Simulation summary

In$_{3}$P$_{2}$As [I$\bar{4}$m2]
functional: GGA-PBEsol
remark: doubtful: the gap is so narrow that the bands may be inverted
harmonic average of the effective mass of holes over crystal directions: 0.052 m_e